Computed values

formula	case	functional	remark	lg of the uptake rate on TiN(100) relative to that on SiO2, at 250 °C	lg of the uptake rate on TiN(100) relative to that on SiO2, at 350 °C
adsorbate-free TiN(100) paired with non-crystalline SiO2 bearing 4.1 OH per square nanometre	initial uptake of bis(ethylbenzene)molybdenum after the inhibitor trimethoxy(propyl)silane (100 Pa; a full layer wherever it stays), precursor pressure of 10 Pa	transition-state theory on optB88-vdW//r2SCAN+rVV10 (no better than guessing on published processes)	r2SCAN+rVV10 missed its lab check on sticking probabilities; first steps on ideal surfaces, not a film's selectivity; one patch of a glass that a learned potential made; the slab has a lower form; this approach missed its lab check on selectivity; uptake on SiO2 is rough; uptake on TiN(100) may be too high	20.6	17.3